Simulation summary

r2SCAN meta-GGA gives an O vacancy with 2 N in place of 2 O beside it near the interface of amorphous Al2O3 on amorphous SiO2 (at a depth of 1.2 Å in amorphous Al2O3 from interface 1) (remark: one site in one model; a metastable level in HSE06; includes a wider rearrangement of the stack; an unsure charge correction; the same calculation in HSE06 missed its lab check) a -3/-4 trap level above the valence band edge of amorphous Al2O3 of 1.87 eV.

HSE06 hybrid DFT predicts that interstitial O near the Al2O3/GaN(0001) interface (2.9 Å deep in amorphous Al2O3, from the N-face GaN(000-1) interface (no. 2), bonded to 2 Al and 1 O (charge 0) or to 4 Al (charge -2)) (remark: one site in one model; a metastable level; its depth differs with its charge; this method missed its lab check) has a -1/-2 trap level above the valence band edge of amorphous Al2O3 of 1.89 eV and a conduction band minimum of amorphous Al2O3 minus the (-1/-2) charge transition level of 3.54 eV.